Formula & Symmetry & Case & Theory & Remark & Result \\
\hline
Ti3Nb2Ge3 & P63/mcm & V substituting for Ti, 1 in 12 & hybrid DFT (HSE06) & - & density of states within about 0.4 eV of the Fermi level 0.443 states/eV per atom; spin polarisation near the Fermi level 0.40 %; largest spin moment on one atom 2.056 μB \\
TaNb6C3N4 & Cm, No. 8 & F(N) center (site 4 of 4), site fraction 1/12 & DFT (r2SCAN) & - & density of states within about 0.4 eV of the Fermi level 0.412 states/eV per atom \\
HgFeC4N4S4 & I-4, No. 82 & - & DFT (PBEsol) & - & density of states within about 0.4 eV of the Fermi level 0.197 states/eV per atom; spin polarisation near the Fermi level -99.99 %; largest spin moment on one atom 3.110 μB \\
barium iridium oxide Ba2Ir3O9 & I23, No. 197 & - & DFT (PBEsol) & - & density of states within about 0.4 eV of the Fermi level 0.563 states/eV per atom \\
intermetallic Ti3CuAl2 & P2/m, No. 10 & V(Al)^{×} center (site 2 of 3), 24-atom simulation cell & r2SCAN+D3(BJ)-ATM & - & density of states within about 0.4 eV of the Fermi level 0.985 states/eV per atom \\
calcium iron nickel silicide CaFeNiSi2 & I-4m2, No. 119 & Zn(Fe) center, site fraction 1/5 & DFT (PBEsol) & - & density of states within about 0.4 eV of the Fermi level 0.595 states/eV per atom \\
europium rhodium aluminum germanide EuRhAl4Ge2 & P4/mmm, No. 123 & - & DFT (r2SCAN) & - & density of states within about 0.4 eV of the Fermi level 0.492 states/eV per atom; spin polarisation near the Fermi level 58.84 %; largest spin moment on one atom 6.490 μB \\
barium yttrium zinc germanide BaYZn2Ge2 & P6_3/mmc, No. 194 & H(i)^{×} center, 36-atom simulation cell & DFT (PBEsol) & - & density of states within about 0.4 eV of the Fermi level 0.464 states/eV per atom \\
hafnium vanadium tin antimonide Hf10VSnSb4 & C2, No. 5 & Ta(Hf) center (6-fold site), site fraction 1/20 & DFT (PBEsol) & - & density of states within about 0.4 eV of the Fermi level 0.796 states/eV per atom \\
MnFe5PdNi3 & P4mm & - & DFT (LDA) & doubtful & density of states within about 0.4 eV of the Fermi level 1.103 states/eV per atom; spin polarisation near the Fermi level -30.88 %; largest spin moment on one atom 2.646 μB \\
Hf4ZnGa & P4/mcc & - & hybrid DFT (HSE06) & - & density of states within about 0.4 eV of the Fermi level 0.693 states/eV per atom \\
zirconium telluride Zr5Te4 & I4/m, No. 87 & - & DFT (LDA) & - & density of states within about 0.4 eV of the Fermi level 0.692 states/eV per atom \\
nickel nitride Ni3N & P6_322, No. 182 & Mg(Ni) center, site fraction 1/18 & BEEF-vdW & - & density of states within about 0.4 eV of the Fermi level 0.599 states/eV per atom \\
PdIn & P6/mmm & - & DFT (PBEsol) & - & density of states within about 0.4 eV of the Fermi level 0.390 states/eV per atom \\
Nb2PtSi2 & P4/mbm & - & r2SCAN+rVV10 & - & density of states within about 0.4 eV of the Fermi level 0.526 states/eV per atom \\
zirconium indium nitride Zr4In2N & I4_1/amd, No. 141 & Ta(Zr) center (14-fold site), site fraction 1/16 & DFT (PBEsol) & - & density of states within about 0.4 eV of the Fermi level 0.618 states/eV per atom \\